Computed values

| Compound | Space group | Theory | Remark | E_form [eV/atom] |
|---|---|---|---|---|
| NiCu2W | P4/mmm, tetragonal | HSE | - | 0.61 |
| AlAgZn | P-6m2 | vdW-DF3-opt2 | - | 0.09 |
| Ti5ZrO3 | P31m, trigonal | HSE | - | -1.84 |
| MgAg2GeS2Te2 | Fmm2, orthorhombic | LAK | doubtful: it includes the strain energy of another functional's geometry | -0.47 |